DFT results

When wurtzite-type GaN with zinc substituted on 16.7% and titanium on 16.7% of the cation sites (uniform switching path through layered-hexagonal, (0001) film, ε_biax = +2%, one quasirandom Ga32Zn8Ti8N48 cell) is calculated with r2SCAN+rVV10 (remark: this method missed its lab check; real films switch at far lower fields), the intrinsic coercive field from max. dE/dP along the path, forward switching is 24.9 MV/cm and the E_c,int from the path's maximum slope, backward direction is 24.7 MV/cm.
We ran DFT (LDA) on wurtzite AlN with Mg on 8.33% of the cation sites and Zr on 8.33% of the cation sites ((0001) film at 0% biaxial strain, one quasi-random Al40Mg4Zr4N48 cell, uniform polarization reversal through the layered hexagonal structure) (remark: the same calculation in r2SCAN+rVV10 missed its lab check; real films switch at far lower fields) and found that its intrinsic coercive field from max. dE/dP along the path, forward switching is 27.4 MV/cm and its E_c,int from the path's maximum slope, backward direction is 26.8 MV/cm.
When ZrO2 (polar orthorhombic, No. 29) doped with Mg and W on 6.25% and 6.25% of the cation sites respectively (no applied stress, one quasirandom Zr28Mg2W2O64 supercell, single-domain homogeneous reversal, Pbcm-mediated, O crossing from one side of the cation planes to the other) is calculated with r2SCAN+rVV10 (remark: this method missed its lab check; real films switch at far lower fields), the intrinsic coercive field from max. dE/dP along the path, forward switching is 13.6 MV/cm and the E_c,int from the path's maximum slope, backward direction is 12.9 MV/cm.
When Lu-substituted polar orthorhombic ZrO2 with Lu on 6.25% of cation sites and 1.56% of the O sites vacant to compensate it (ε = 0% (biaxial), (001) film, Zr30Lu2O63 SQS supercell, uniform P reversal along the tetragonal-mediated path) is calculated with DFT (LDA) (remark: the same calculation in r2SCAN+rVV10 missed its lab check; real films switch at far lower fields), the intrinsic coercive field from max. dE/dP along the path, forward switching is 7.9 MV/cm and the E_c,int from the path's maximum slope, backward direction is 6.6 MV/cm.
We ran DFT (LDA) on Y-substituted polar orthorhombic HfO2 with Y on 6.25% of cation sites and 1.56% of the O sites vacant to compensate it ((111) layer under equibiaxial strain of -1%, one Hf30Y2O63 special quasi-random cell, domain-wall-free switching with interchange of spacer and polar sublayers) (remark: the same calculation in r2SCAN+rVV10 missed its lab check; real films switch at far lower fields) and found that its intrinsic coercive field from max. dE/dP along the path, forward switching is 13.4 MV/cm and its E_c,int from the path's maximum slope, backward direction is 10.5 MV/cm.
When polar orthorhombic (Pca21) HfO2 with Y on 6.25% of the cation sites and Ta on 6.25% of the cation sites ((001) film at -2% biaxial strain, one quasi-random Hf28Y2Ta2O64 cell, uniform polarization reversal with oxygen crossing the cation planes, through Pbcm) is calculated with r2SCAN+rVV10 (remark: this method missed its lab check; real films switch at far lower fields), the intrinsic coercive field from max. dE/dP along the path, forward switching is 20.4 MV/cm and the E_c,int from the path's maximum slope, backward direction is 20.9 MV/cm.
When wurtzite-type GaN with strontium substituted on 4.17% and titanium on 4.17% of the cation sites (zero external stress, single Ga44Sr2Ti2N48 SQS cell, concerted ferroelectric switching via layered hexagonal geometry) is calculated with DFT (LDA) (remark: the same calculation in r2SCAN+rVV10 missed its lab check; real films switch at far lower fields), the intrinsic coercive field from max. dE/dP along the path, forward switching is 38.0 MV/cm and the E_c,int from the path's maximum slope, backward direction is 38.3 MV/cm.
We ran DFT (LDA) on Er-substituted polar orthorhombic ZrO2 with Er on 6.25% of cation sites and 1.56% of the O sites vacant to compensate it ((001) layer under equibiaxial strain of 0%, one Zr30Er2O63 special quasi-random cell, domain-wall-free switching with interchange of spacer and polar sublayers) (remark: the same calculation in r2SCAN+rVV10 missed its lab check; real films switch at far lower fields) and found that its intrinsic coercive field from max. dE/dP along the path, forward switching is 7.0 MV/cm and its E_c,int from the path's maximum slope, backward direction is 5.2 MV/cm.